DFT results

orthorhombic Sr3SiO (space group Imma) by MS1 => mean electron effective mass 0.17 electron masses
orthorhombic In3Ga2P5 (indium gallium phosphide) (space group Imm2) by TASK => mean electron effective mass 0.14 electron masses
monoclinic BaTiS4 (barium titanium sulfide) (space group C2/c) by SCAN+rVV10 (remark: doubtful) => mean electron effective mass 2.47 electron masses
trigonal Mg2Al2S2Se3 (space group P-3m1) by rMGGAC => mean electron effective mass 0.41 electron masses
monoclinic Rb2Se5 (rubidium selenide) (space group C2/m) by r²SCAN => mean electron effective mass 0.65 electron masses
tetragonal GaAl4As3Sb2 (space group I-4m2) by r2SCAN+D3(BJ)-ATM+SOC => mean electron effective mass 0.17 electron masses
Ba3EuH4Cl4 (space group I4mm) by HSE06 => mean electron effective mass 0.54 electron masses
AlZrTaO6 (space group P42nm) by LDA => mean electron effective mass 1.07 electron masses
cubic La4AsN3 (space group Pm-3m) by LAK => mean electron effective mass 0.16 electron masses
orthorhombic GaAl7Sb8 (gallium aluminum antimonide) (space group Pmm2) by PBEsol => mean electron effective mass 0.11 electron masses
monoclinic In7GaSe5S3 (space group Pm) by HSE06+D3(BJ) => mean electron effective mass 0.15 electron masses
Mg2TaN3 (space group C2/m) by PBEsol => mean electron effective mass 0.38 electron masses
rhombohedral LaBiPbSnO6 (space group R3) by PBEsol+D3 => mean electron effective mass 0.86 electron masses
SrCaU2O8 (space group P2/m) by PBEsol (remark: doubtful) => mean electron effective mass 3.90 electron masses
Ag2CdSiSeTe3 (space group Cm) by r2SCAN+D3(BJ) => mean electron effective mass 0.10 electron masses
triclinic Ta3NbSn2O12 (tantalum niobium tin oxide) (space group P1) by r²SCAN (remark: doubtful) => mean electron effective mass 1.82 electron masses
rhombohedral Zn2HfGeO6 (space group R3) by PBEsol => mean electron effective mass 0.31 electron masses
rhombohedral CrS2 (chromium sulfide) (space group R3m), nanosheet, 4 monolayers by rVV10 => mean electron effective mass 0.91 electron masses
CsTiTe2 (space group C2/c) by r2SCAN+SOC (remark: doubtful) => mean electron effective mass 1.76 electron masses
tetragonal Al4SnSiTe2 (space group I-4) by r²SCAN (remark: doubtful) => mean electron effective mass 0.36 electron masses
monoclinic Sn4Se3SC4N4F4 (space group Pm) by optPBE-vdW => mean electron effective mass 0.85 electron masses
monoclinic PbGe2Br6 (space group C2/m), nanosheet, 2 monolayers by r2SCAN+rVV10 => mean electron effective mass 0.31 electron masses
cubic NaBaSrO6I (space group F-43m) by MN12-L => mean electron effective mass 0.48 electron masses
monoclinic NbV3O10 (niobium vanadium oxide) (space group Pm) by rVV10 => mean electron effective mass 2.63 electron masses